Simulation summary

With HSE06, we obtain for a Ge vacancy paired with a F interstitial defect in germanium (at the measured lattice, charge -2, spin 1/2, about C1 symmetry, nucleus: Ge with 4 Ge at 2.46 to 2.54 Å, 5.61 Å from the atom with the most spin) (remark: probably depends on the cell's size; sensitive to the k-mesh; the isotropic part lacks core polarization) a ⁷³Ge A-tensor principal component with the smallest absolute value of -28.7 MHz, an intermediate-magnitude principal value of the ⁷³Ge hyperfine tensor of -29.4 MHz and a largest-magnitude principal value of the ⁷³Ge hyperfine tensor of -38.0 MHz.
With HSE06, we obtain for interstitial H next to interstitial O in zinc-blende SiGe in F-43m (an ordered alloy, charge 0, spin 1/2, about Cs symmetry, nucleus: Ge with 3 Si at 2.38 to 2.39 Å and 1 O at 2.60 Å, with the most spin) (remark: this charge is never the stable one; the isotropic part lacks core polarization) a ⁷³Ge A-tensor principal component with the smallest absolute value of -97.7 MHz, an intermediate-magnitude principal value of the ⁷³Ge hyperfine tensor of -98.9 MHz and a largest-magnitude principal value of the ⁷³Ge hyperfine tensor of -168 MHz.
With HSE06, we obtain for Ge on Si's site next to a vacancy of C in 4H-SiC in P63mc (4H polytype, charge -1, spin 1/2, on the hexagonal site of C and the hexagonal site of Si, about C1 symmetry, nucleus: Ge with 3 C at 1.99 to 2.02 Å, part of the defect, 2.97 Å from the atom with the most spin) (remark: the isotropic part lacks core polarization) a ⁷³Ge A-tensor principal component with the smallest absolute value of -62.8 MHz, an intermediate-magnitude principal value of the ⁷³Ge hyperfine tensor of -63.2 MHz and a largest-magnitude principal value of the ⁷³Ge hyperfine tensor of -75.4 MHz.
Calculations on Ge on Si's site next to Zn on Si's site in diamond cubic Si in Fd-3m (charge 0, spin 1, about Cs symmetry, nucleus: Ge with 3 Si at 2.37 to 2.40 Å and 1 Zn at 2.50 Å, part of the defect and with the most spin) with HSE06 (remark: the ground state is unsure; the isotropic part lacks core polarization) yield a ⁷³Ge A-tensor principal component with the smallest absolute value of -9.86 MHz, an intermediate-magnitude principal value of the ⁷³Ge hyperfine tensor of -10.5 MHz and a largest-magnitude principal value of the ⁷³Ge hyperfine tensor of -32.9 MHz.
Calculations on an O vacancy defect in tetragonal germanium(IV) oxide (charge +1, spin 1/2, about C2v symmetry, nucleus: Ge with 5 O at 1.78 to 1.85 Å, 3.7 Å from the atom with the most spin) with HSE06 (remark: this charge is never the stable one; the isotropic part lacks core polarization) yield a ⁷³Ge A-tensor principal component with the smallest absolute value of -12.5 MHz, an intermediate-magnitude principal value of the ⁷³Ge hyperfine tensor of -12.6 MHz and a largest-magnitude principal value of the ⁷³Ge hyperfine tensor of -15.7 MHz.